First-principles data

Co 4-mer on clean Si(100) reconstructed p(2×2) with buckled dimers, lowest-energy geometry found, no chemical reaction with the support by r²SCAN+rVV10 (remark: this method missed its lab check; an atom lies within the surface; rests on an intact structure that is metastable against reacting with the surface; its magnetic state differs between methods; the flat form isn't level; the reference is hcp Co, though this method puts fcc lower) -> energy per atom relative to the bulk metal 0.70 eV